{"formula": "Ba2SiSe4", "sg": "P21/m, #11", "case": "(0 1 1)-oriented surface", "xc": "r2SCAN+rVV10", "surface formation energy [J m⁻²]": 0.40}
{"formula": "Nb4Zn2C", "sg": "Fd-3m, #227", "case": "(1 1 1)-oriented surface", "xc": "r2SCAN", "surface formation energy [J m⁻²]": 2.13}
{"formula": "Ni2TaGa", "sg": "Fm-3m", "case": "(331) surface, no spin", "xc": "r2SCAN", "surface formation energy [J m⁻²]": 2.15}
{"formula": "Ga3SiCN3", "sg": "Pmn21, #31", "case": "(0 1 0)-oriented surface", "xc": "r2SCAN+rVV10", "surface formation energy [J m⁻²]": 2.31}
{"formula": "Ca2MnGe2O7", "sg": "P-421m, #113", "case": "(2 0 1)-oriented surface", "xc": "r2SCAN", "surface formation energy [J m⁻²]": 0.89}
{"formula": "TaBe", "sg": "Cmcm, #63", "case": "(1 0 0)-oriented surface", "xc": "r2SCAN", "surface formation energy [J m⁻²]": 2.96}
{"formula": "TlCu4Se3", "sg": "P4/mmm", "case": "(001) surface", "xc": "PBEsol", "surface formation energy [J m⁻²]": 0.20}
{"formula": "Cu2BeSnTe4", "sg": "I-42m, #121", "case": "(1 1 1)-oriented surface", "xc": "r2SCAN", "surface formation energy [J m⁻²]": 0.39}
{"formula": "SrPt2As2", "sg": "P21/c, #14", "case": "(0 0 1)-oriented surface", "xc": "r2SCAN+rVV10", "surface formation energy [J m⁻²]": 0.88}
{"formula": "TlSc11Al12N24", "sg": "Pm, #6", "case": "(0 1 0)-oriented surface", "xc": "r2SCAN", "surface formation energy [J m⁻²]": 1.71}
{"formula": "TaCu", "sg": "P4/nmm, #129", "case": "(0 0 1)-oriented surface", "xc": "r2SCAN+rVV10", "surface formation energy [J m⁻²]": 2.54}
{"formula": "NaTlNiF6", "sg": "P-31c", "case": "(0001) surface", "xc": "r2SCAN", "surface formation energy [J m⁻²]": 0.30}
{"formula": "Nb2Al3", "sg": "Fdd2, #43", "case": "(1 0 0)-oriented surface", "xc": "r2SCAN", "surface formation energy [J m⁻²]": 1.83}
{"formula": "CuC6O4N6H4", "sg": "C2/m, #12", "case": "(2 0 1)-oriented surface", "xc": "r2SCAN+rVV10", "surface formation energy [J m⁻²]": 0.27}
{"formula": "AgCd2GaS4", "sg": "I-42m, #121", "case": "(1 1 0)-oriented surface", "xc": "r2SCAN", "surface formation energy [J m⁻²]": 0.47}
{"formula": "Ba3Dy2O6", "sg": "I4/mmm", "case": "(101) surface", "xc": "r2SCAN", "surface formation energy [J m⁻²]": 0.67}